First-principles data

With SevenNet-0 (machine-learned potential), we obtain for yttrium orthoaluminate (space group Imma) an isotropic shear modulus μ (Hill approximation) of 86.46 GPa, a Young's modulus E in the Hill approximation of 223.9 GPa, an ω_max(Γ) of the simulation cell of 734.7 cm^-1, a polycrystalline Poisson's ratio ν (Hill average) of 0.295, a polycrystalline longitudinal sound velocity of 7.551 km/s and a polycrystalline transverse sound velocity of 4.072 km/s. Measurements on YAlO3 (perovskite structure, Pnma) find a longitudinal speed of sound of 8.12 km/s (polycrystal) and a transverse speed of sound of 4.57 km/s (polycrystal). With GGA-PBEsol, we obtain for In4P2AsSb (space group P3m1) an isotropic shear modulus μ (Hill approximation) of 24.38 GPa, a Young's modulus E in the Hill approximation of 63.80 GPa, an elastic modulus C11 of 89.08 GPa, an elastic modulus C12 of 43.49 GPa, an elastic modulus C13 of 31.60 GPa and an elastic modulus C33 of 108.5 GPa. With MACE-MPA-0 (machine-learned potential), we obtain for CsKIn2Pb2 (space group P4mm) an isotropic shear modulus μ (Hill approximation) of 6.95 GPa, a Young's modulus E in the Hill approximation of 17.89 GPa, an elastic modulus C11 of 22.58 GPa, an elastic modulus C12 of 10.79 GPa, an elastic modulus C13 of 10.05 GPa and an elastic modulus C33 of 19.75 GPa. Calculations on Ba2Ag5YSe5S (space group Cm) with SevenNet-0 (machine-learned potential) yield an isotropic shear modulus μ (Hill approximation) of 15.47 GPa, a Young's modulus E in the Hill approximation of 41.46 GPa, a polycrystalline Poisson's ratio ν (Hill average) of 0.340, a polycrystalline longitudinal sound velocity of 3.243 km/s, a polycrystalline transverse sound velocity of 1.598 km/s and a Debye temperature from elastic constants of 180.2 K. With PBE0-1/3, we obtain for ordered Co2AsPSe0.5S1.5 (space group P1) an isotropic shear modulus μ (Hill approximation) of 132.9 GPa, a Young's modulus E in the Hill approximation of 304.8 GPa, an ω_max(Γ) of the simulation cell of 487.6 cm^-1, a ΔE_mix vs. R3 Co4P4SeS3 and R3 Co4As4SeS3 of 4.056 meV per atom, a polycrystalline Poisson's ratio ν (Hill average) of 0.147 and a polycrystalline longitudinal sound velocity of 7.213 km/s. With PET-OMAD-S (machine-learned potential), we obtain for TiNb2Mo3 (space group P4/mmm) an isotropic shear modulus μ (Hill approximation) of 39.24 GPa, a Young's modulus E in the Hill approximation of 110.0 GPa, an elastic modulus C11 of 278.7 GPa, an elastic modulus C12 of 139.2 GPa, an elastic modulus C13 of 138.0 GPa and an elastic modulus C33 of 277.0 GPa. With GGA-PBEsol, we obtain for HgAu2SiTe4 (space group I-42m) an isotropic shear modulus μ (Hill approximation) of 15.69 GPa, a Young's modulus E in the Hill approximation of 42.97 GPa, an elastic modulus C11 of 68.97 GPa, an elastic modulus C12 of 47.40 GPa, an elastic modulus C13 of 49.62 GPa and an elastic modulus C33 of 62.34 GPa. With MACE-MPA-0 (machine-learned potential), we obtain for AlNi6Ta (space group P4/mmm) an isotropic shear modulus μ (Hill approximation) of 101.2 GPa, a Young's modulus E in the Hill approximation of 259.7 GPa, an elastic modulus C11 of 297.0 GPa, an elastic modulus C12 of 149.0 GPa, an elastic modulus C13 of 158.9 GPa and an elastic modulus C33 of 266.3 GPa. With PET-OMat-S (machine-learned potential), we obtain for PbSrS2 (space group P4/mmm) an isotropic shear modulus μ (Hill approximation) of 28.76 GPa, a Young's modulus E in the Hill approximation of 72.18 GPa, a polycrystalline Poisson's ratio ν (Hill average) of 0.255, a polycrystalline longitudinal sound velocity of 4.015 km/s, a polycrystalline transverse sound velocity of 2.304 km/s and a Debye temperature from elastic constants of 252.4 K. Calculations on ordered Rb0.5K0.5ZnSb (space group P-3m1) with PET-OMat-S (machine-learned potential) yield an isotropic shear modulus μ (Hill approximation) of 17.35 GPa, a Young's modulus E in the Hill approximation of 41.48 GPa, an elastic modulus C11 of 71.97 GPa, an elastic modulus C12 of 16.11 GPa, an elastic modulus C13 of 4.47 GPa and an elastic modulus C33 of 31.05 GPa. Calculations on BiAuRbCs (space group Ama2) with PET-OMAD-S (machine-learned potential) yield an isotropic shear modulus μ (Hill approximation) of 4.67 GPa, a Young's modulus E in the Hill approximation of 12.63 GPa, a polycrystalline Poisson's ratio ν (Hill average) of 0.353, a polycrystalline longitudinal sound velocity of 1.780 km/s, a polycrystalline transverse sound velocity of 0.849 km/s and a Debye temperature from elastic constants of 83.09 K. With Stillinger-Weber (force field), we obtain for ordered Cd0.25Zn0.75Te0.25S0.25Se0.5 (space group Amm2) an isotropic shear modulus μ (Hill approximation) of 31.47 GPa, a Young's modulus E in the Hill approximation of 82.55 GPa, an ω_max(Γ) of the simulation cell of 403.8 cm^-1, a ΔE_mix vs. Amm2 CdZn3S2Se2 and Amm2 CdZn3Te2Se2 of 48.61 meV per atom, a polycrystalline Poisson's ratio ν (Hill average) of 0.311 and a polycrystalline longitudinal sound velocity of 4.657 km/s. With GGA-PBEsol, we obtain for ordered YAl0.5In0.5O3 (space group Cm) an isotropic shear modulus μ (Hill approximation) of 74.48 GPa, a Young's modulus E in the Hill approximation of 194.1 GPa, an ω_max(Γ) of the simulation cell of 710.9 cm^-1, a ΔE_mix vs. P63cm YInO3 and P63cm YAlO3 of -3.835 meV per atom, a polycrystalline Poisson's ratio ν (Hill average) of 0.303 and a polycrystalline longitudinal sound velocity of 6.955 km/s. Calculations on AlCoMnTa (space group F-43m) with GGA-PBEsol yield an isotropic shear modulus μ (Hill approximation) of 131.3 GPa, a Young's modulus E in the Hill approximation of 330.7 GPa, an elastic modulus C11 of 405.5 GPa, an elastic modulus C12 of 140.4 GPa, an elastic modulus C44 of 130.5 GPa and a polycrystalline Poisson's ratio ν (Hill average) of 0.259. With GGA-PBEsol, we obtain for CsRb3Br8 (space group Cm) an isotropic shear modulus μ (Hill approximation) of 3.28 GPa, a Young's modulus E in the Hill approximation of 8.92 GPa, an ω_max(Γ) of the simulation cell of 213.7 cm^-1, a ΔE_mix vs. C2/m CsBr2 and C2/m RbBr2 of 2.256 meV per atom, a polycrystalline Poisson's ratio ν (Hill average) of 0.357 and a polycrystalline longitudinal sound velocity of 2.066 km/s. With GGA-PBEsol, we obtain for Ba3Sr3AsP2Br3 (space group Cm) an isotropic shear modulus μ (Hill approximation) of 17.42 GPa, a Young's modulus E in the Hill approximation of 43.90 GPa, an ω_max(Γ) of the simulation cell of 225.4 cm^-1, a ΔE_mix vs. R3m BaSrPBr and R3m BaSrAsBr of 0.543 meV per atom, a polycrystalline Poisson's ratio ν (Hill average) of 0.260 and a polycrystalline longitudinal sound velocity of 3.526 km/s.